Crystal & Space group & System & Method & Result & measured \\
\hline
Ni2ZnSi2 & I4/mmm & - & WC & DOS near E_F (about ±0.2 eV) 0.488 states/eV per atom & - \\
L12 Pt3V & - & -3% [001] uniaxial strain & r²SCAN+rVV10 & DOS near E_F (about ±0.2 eV) 0.955 states/eV per atom; mean Fermi speed 2.897 10⁵ m/s; DOS spin polarization near E_F 63.99 %; highest spin magnetic moment among all atomic sites 1.670 μ_B; E_strained − E_unstrained 10.65 meV/atom; longitudinal stress in uniaxial tension (+) or compression (−) -7.391 GPa & unstrained Pt3V (phase not stated): ordered moment 1 μB (for V, 1.7 K, atomically ordered) \\
Zn2AuRu & Fm-3m & - & rMS-RPBEl & DOS near E_F (about ±0.2 eV) 0.385 states/eV per atom; mean Fermi speed 5.659 10⁵ m/s & - \\
Al2Hf3B4 & R32 & +1.6% strain along the [1-100] axis, no transverse cell relaxation & r²SCAN+SOC & DOS near E_F (about ±0.2 eV) 0.113 states/eV per atom; E_strained − E_unstrained 3.460 meV/atom; longitudinal stress in uniaxial tension (+) or compression (−) 5.470 GPa & - \\